First-principles data

Within Stillinger-Weber (force field), Si (space group C2/m) (+3.6% biaxial strain in the (010) plane) is found to have a lowest optical-branch frequency at the BZ center (negative for an imaginary mode) of 123.6 1/cm.
Within PBEsol, Ni4GaSn2Sb (space group I4/mmm, tetragonal) is found to have a lowest optical-branch frequency at the BZ center (negative for an imaginary mode) of -131.4 1/cm.
Within r2SCAN+D3(BJ), orthorhombic HgO (uniaxial [100] strain of -0.75%) is found to have a lowest optical-branch frequency at the BZ center (negative for an imaginary mode) of 36.73 1/cm.
K2CdSnI6 (space group R3) was studied in AM05, where its lowest optical-branch frequency at the BZ center (negative for an imaginary mode) equals 25.55 1/cm.
Within PBEsol, Mg2CdZnO4 (space group Pm, monoclinic) (uniaxial [100] strain of -0.8%) is found to have a lowest optical-branch frequency at the BZ center (negative for an imaginary mode) of 71.96 1/cm, an orientationally averaged electronic relative permittivity εr,∞ of 4.055 and a static refractive index n(0) averaged over directions of 2.014.
Within SevenNet-l3i5 (machine-learned potential), PbLa2O4 (space group Cmcm, orthorhombic) is found to have a lowest optical-branch frequency at the BZ center (negative for an imaginary mode) of -66.12 1/cm.
Within PET-OMat-S (machine-learned potential), Pt2NiAg3 (space group C2/m) is found to have a lowest optical-branch frequency at the BZ center (negative for an imaginary mode) of 65.94 1/cm.
HfTi4C4P (space group I4/mmm) was studied in MACE-MPA-0 (machine-learned potential), where its lowest optical-branch frequency at the BZ center (negative for an imaginary mode) equals 49.66 1/cm.
dolomite (CaMgC2O6) was studied in r2SCAN+D3(BJ), where its lowest optical-branch frequency at the BZ center (negative for an imaginary mode) equals 151.8 1/cm, its orientationally averaged electronic relative permittivity εr,∞ equals 2.666, its static refractive index n(0) averaged over directions equals 1.633 and its birefringence n∥ − n⊥ relative to the optic axis equals -0.173. As measured, it has a refractive index of 1.62 (dolomite, at 589 nm, mean of principal indices) and a size of the birefringence of 0.179 (dolomite, at 589 nm, uniaxial negative).
ThCr2Si2-type BaPd2As2 (4.5 GPa) was studied in PBEsol, where its lowest optical-branch frequency at the BZ center (negative for an imaginary mode) equals 10.21 1/cm.
KAg3CdC6N6 (space group P312, trigonal) was studied in MACE-MPA-0 (machine-learned potential) (remark: doubtful: it relaxed to a cell whose proportions differ from the given one's by over 8%), where its lowest optical-branch frequency at the BZ center (negative for an imaginary mode) equals 35.07 1/cm.
Within rVV10, CO2 (space group Pnma, orthorhombic) (2 GPa) is found to have a lowest optical-branch frequency at the BZ center (negative for an imaginary mode) of 57.27 1/cm.